According to revPBE, InScN₂ in P3m1 (4 + 4 superlattice) has a CBM effective mass of 0.21 mₑ.
At the GLLB-SC level, GaAlAsP in Pm (1 + 1 superlattice) shows a CBM effective mass of 0.14 mₑ.
According to revTPSS, Al2AsSb in R3m has a CBM effective mass of 0.12 mₑ.
According to WC, ZnCd₃S₂Se₂ in Pm has a CBM effective mass of 0.09 mₑ.
According to DFT-LDA, MoWS₂Se₂ in P3m1 has a CBM effective mass of 0.50 mₑ.
At the DFT (PBEsol) level, ScBN₂ in P3m1 (remark: doubtful) shows a CBM effective mass of 0.95 mₑ.
According to DFT (PBEsol), tetragonal barium peroxide in I4/mmm has a CBM effective mass of 0.56 mₑ.
At the SCAN level, M-type lutetium tantalate in C2/c (remark: doubtful) shows a CBM effective mass of 1.72 mₑ.
According to DFT (PBEsol), ThNBr in P4/nmm (remark: doubtful: it relaxed to a cell whose proportions differ from the given one's by over 8%) has a CBM effective mass of 0.64 mₑ.
According to DFT (PBE), GaAlN₂ in P3m1 (4 + 4 superlattice) has a CBM effective mass of 0.27 mₑ.
At the r2SCAN meta-GGA level, NbTaNa₂O₆ in Pmm2 (2 + 2 superlattice) shows a CBM effective mass of 0.51 mₑ.
At the PBE+rVV10L level, MoWS₂Te₂ in P3m1 shows a CBM effective mass of 0.55 mₑ.
At the DFT (PBEsol) level, PtPdAs₄ in C2 (2 + 2 superlattice) (remark: doubtful: the k-points may have missed a band edge, or a crossing of bands) shows a CBM effective mass of 0.14 mₑ.
According to LAK, SnTiSe₄ in I4̄ (1 + 1 superlattice) has a CBM effective mass of 0.62 mₑ.
According to DFT (PBE), GaInScN₃ in Cm has a CBM effective mass of 0.20 mₑ.
At the PBE+D3(BJ) level, Zn₄SeSTe₂ in P3m1 (1 + 1 superlattice) shows a CBM effective mass of 0.11 mₑ.
According to r2SCAN meta-GGA, Pb2BiTaO6 in Amm2 has a CBM effective mass of 0.54 mₑ.
At the DFT (PBEsol) level, rhombohedral lithium niobate in R3c (remark: doubtful) shows a CBM effective mass of 1.44 mₑ.
According to DFT (PBE), defect chalcopyrite mercury thiogallate has a CBM effective mass of 0.19 mₑ.
According to DFT (PBEsol), Al₃InP₄ in Amm2 has a CBM effective mass of 0.33 mₑ.
According to DFT-LDA, Na2BiSbS3Te in Cm (3 + 3 superlattice) has a CBM effective mass of 0.20 mₑ.
At the DFT (PBEsol) level, AlBiO₃ in R3m shows a CBM effective mass of 0.30 mₑ.
At the DFT (PBEsol) level, rocksalt cesium bromide in Fm3̄m shows a CBM effective mass of 0.37 mₑ.
According to r2SCAN meta-GGA, Sr2BiTaO6 in Amm2 (remark: doubtful) has a CBM effective mass of 0.88 mₑ.